Calculations on a C atom (in a molecule with no bond to the surface; bonded to 3 H and C; one of 2 alike) of intact adsorbed Ru(EtCp)2 on hydroxylated m-HfO2(-111) slab with 2.3 singly coordinated and 2.3 bridge-bonded OH groups per nm² of surface (θ = 0.76 nm⁻²) with r2SCAN on r2SCAN+rVV10 geometries yield a Q_Bader of C (ground state) of -0.01 e, a Q_Bader of C (final state, incl. core-hole charge) of -1.10 e, a core-hole-induced increase in the adsorbate's Bader electron count (overestimates CT) of 0.06 and a peak-to-peak variation of the initial-state carbon 1s shift among like atoms of 0.29 eV.